Calculated properties

With r²SCAN with HSE06 band edges, we obtain for F on O's site in ZnGa2O4 (Imma) (site 8h at 0 0.01 0.24, in the growth that favours it most) a defect formation energy at the valence band maximum (q = +1) of -2.30 eV and a defect formation energy at the valence band maximum (q = 0) of 1.04 eV.
With r2SCAN, we obtain for a dilute Te dopant in Ni20Ga3B6 (nickel gallium boride) (Fm-3m, #225) (remark: it replaces Ga) an enthalpy of dissolution per solute atom at saturation of 0.83 eV and a solute relaxation volume of 6.2 Å³ per solute atom.
Calculations on a S vacancy in Ag2BiS4Sb (Imma, #74) (8h position, fractional coordinates 0, 0.0, 0.75) with r²SCAN with HSE06 band edges (remark: further charges may be stable; By its imaginary polar vibration the perfect crystal would distort at 0 K, and these numbers are for the undistorted form) yield a charge-state transition level (+2/0) referenced to the VBM of 0.41 eV and a charge-state transition level (+2/0) under the CBM of 0.60 eV.
With r2SCAN, we obtain for a neutral Pd vacancy in Pd2B (Pnnm) (Pd-rich) a defect formation energy (no ionic relaxation) of 2.33 eV and a ΔM_net of 0.0 μB.